Ti2WNi (No. 65) by DFT (r2SCAN) => Poisson's ratio (Hill average) 0.353, longitudinal speed of sound in a polycrystal 5.201 km/s, transverse speed of sound in a polycrystal 2.478 km/s, elastic Debye temperature 338.7 K
Y4P3Bi (No. 221) by PET-OMat-S (machine-learned potential) => Poisson's ratio (Hill average) 0.229, longitudinal speed of sound in a polycrystal 4.952 km/s, transverse speed of sound in a polycrystal 2.935 km/s, elastic Debye temperature 330.4 K
B1 cadmium telluride by DFT (r2SCAN) => Poisson's ratio (Hill average) 0.317, longitudinal speed of sound in a polycrystal 3.445 km/s, transverse speed of sound in a polycrystal 1.784 km/s, elastic Debye temperature 195.3 K [lab value: CdTe (F-43m): Debye temperature = 160 K (calorimetric, limit T to 0 K); CdTe (zincblende, F-43m): Poisson's ratio = 0.41, longitudinal speed of sound = 3.4 km/s (300 K), transverse speed of sound = 1.7 km/s (300 K)]
Ca4Ru4BC3 (I4mm) by DFT (PBEsol) (remark: doubtful) => Poisson's ratio (Hill average) 0.216
γ′-Pt3Al by DFT (r2SCAN) => Poisson's ratio (Hill average) 0.320, longitudinal speed of sound in a polycrystal 4.706 km/s, transverse speed of sound in a polycrystal 2.421 km/s, elastic Debye temperature 329.4 K
Sr2ZnSeO6 (No. 225) by BEEF-vdW => Poisson's ratio (Hill average) 0.267, longitudinal speed of sound in a polycrystal 6.099 km/s, transverse speed of sound in a polycrystal 3.441 km/s, elastic Debye temperature 494.6 K
Ca9TeSe2C9 (No. 189) by DFT (PBEsol) => Poisson's ratio (Hill average) 0.301, longitudinal speed of sound in a polycrystal 5.603 km/s, transverse speed of sound in a polycrystal 2.991 km/s, elastic Debye temperature 372.7 K
TiRuRhIn (F-43m) by DFT (PBEsol) => Poisson's ratio (Hill average) 0.305, longitudinal speed of sound in a polycrystal 5.773 km/s, transverse speed of sound in a polycrystal 3.059 km/s, elastic Debye temperature 411.7 K, mean Fermi velocity 3.507 10⁵ m/s